Ag5VS4F2 (space group Amm2) by r2SCAN (remark: signs depend on the cell's orientation) => e15 -0.63 C/m², e24 0.45 C/m², e31 -0.31 C/m², e32 0.05 C/m², e33 -0.47 C/m²
ordered CuInTe0.5S1.5 (space group C2) by r2SCAN (remark: signs depend on the cell's orientation) => e14 -0.16 C/m², e16 0.14 C/m², e21 0.15 C/m², e22 0.03 C/m², e23 -0.09 C/m², e25 -0.10 C/m²
Bi3AlS6 (space group Cmc21) by r2SCAN+rVV10 and r2SCAN (remark: signs depend on the cell's orientation) => e15 -1.39 C/m², e24 -0.85 C/m², e31 -1.26 C/m², e32 -1.33 C/m², e33 0.58 C/m²
Cs2LiAsO4 (space group Cmc21) by r2SCAN (remark: signs depend on the cell's orientation) => e15 0.02 C/m², e24 0.05 C/m², e31 0.02 C/m², e32 0.02 C/m², e33 0.00 C/m²
AsTeS2 (space group P1) by r2SCAN+rVV10 and r2SCAN (remark: signs depend on the cell's orientation) => e31 0.00 C/m², e32 0.07 C/m², e33 0.09 C/m², e34 0.00 C/m², e35 -0.16 C/m², e36 0.00 C/m²
ordered Mg0.2Cd0.8Se (space group R3m) by r2SCAN+rVV10 and r2SCAN (remark: signs depend on the cell's orientation) => e15 0.12 C/m², e22 0.18 C/m², e31 0.13 C/m², e33 -0.27 C/m²
In5As3S3 (space group Pmm2) by r2SCAN+rVV10 and r2SCAN (remark: signs depend on the cell's orientation) => e15 -0.22 C/m², e24 -0.27 C/m², e31 0.05 C/m², e32 -0.04 C/m², e33 0.02 C/m²
Mg3Fe3(PO4)4 (space group P1) by r2SCAN+U and HSE06 (remark: signs depend on the cell's orientation) => e21 -0.01 C/m², e22 0.00 C/m², e23 0.00 C/m², e24 0.06 C/m², e25 0.01 C/m², e26 -0.02 C/m²
sillenite bismuth silicon oxide by r2SCAN (remark: signs depend on the cell's orientation) => e14 -0.70 C/m²; vs experiment: piezoelectric coefficient e14 = 1 C/m² (cubic, single crystal)
AuSiAs (space group C2) by r2SCAN (remark: signs depend on the cell's orientation) => e14 -0.09 C/m², e16 0.09 C/m², e21 0.07 C/m², e22 0.13 C/m², e23 0.04 C/m², e25 -0.14 C/m²
SrZnOTe (space group P63mc) by r2SCAN (remark: signs depend on the cell's orientation) => e15 0.37 C/m², e31 0.21 C/m², e33 0.07 C/m²
BaAg2SiSe2S2 (space group C2) by r2SCAN+rVV10 and r2SCAN (remark: signs depend on the cell's orientation) => e14 -0.01 C/m², e16 -0.11 C/m², e21 -0.09 C/m², e22 -0.10 C/m², e23 -0.10 C/m², e25 0.15 C/m²
InAl2N3 (space group Cmc21) by r2SCAN (remark: signs depend on the cell's orientation) => e15 0.39 C/m², e24 0.36 C/m², e31 0.64 C/m², e32 0.60 C/m², e33 -1.48 C/m²
dicesium pentasulfide (space group P212121) by r2SCAN+rVV10 and r2SCAN (remark: signs depend on the cell's orientation) => e14 -0.04 C/m², e25 0.08 C/m², e36 -0.02 C/m²
Zn4CoO5 (space group P3m1) by r2SCAN+U and PBEsol+U (remark: signs depend on the cell's orientation) => e15 -0.46 C/m², e22 0.05 C/m², e31 -0.59 C/m², e33 1.20 C/m²
ordered Cd0.5Zn0.5Se (space group P-4m2) by r2SCAN+rVV10 and r2SCAN (remark: signs depend on the cell's orientation) => e15 -0.17 C/m², e31 -0.12 C/m²